Computed values

WC run on cubic CsH (cesium hydride) (space group Pm-3m), +3% biaxial strain in the (111) plane, other dimensions held finished: calculated bandgap = 2.50 eV; vs experiment: CsH (Fm-3m): band gap = 4.4 eV (at zero pressure)